Calculated properties

compound  case  method  remark  result
bare α-Al2O3(0001)  C atom (in CH3; bonded to 3 H, and to Al of the surface; one of 2 alike) of reacted GaMe3 (split into CH3Ga (on O) and 2 × CH3 (on Al)), coverage 0.73 per nm²  r²SCAN ΔSCF on r²SCAN+rVV10 geometries  not checked against measurements; other products may be lower  core-level C 1s binding-energy shift (relative to C bonded to 3 H and Ga in gaseous GaMe3) -1.75 eV; initial-state part of the C 1s shift (relative to C bonded to 3 H and Ga in gaseous GaMe3) -1.06 eV; final-state (screening) part of the C 1s shift (relative to C bonded to 3 H and Ga in gaseous GaMe3) -0.69 eV
α-cristobalite SiO2(101) with 4.9 single silanols per nm²  C atom (in a molecule with no bond to the surface; bonded to 2 H, N and C; one of 2 alike) of intact adsorbed SiMe3(NEt2), coverage 0.61 per nm²  PBEsol ΔSCF on r²SCAN+rVV10 geometries  not checked against measurements  core-level C 1s binding-energy shift (relative to C bonded to 2 H, N and C in gaseous SiMe3(NEt2)) -0.06 eV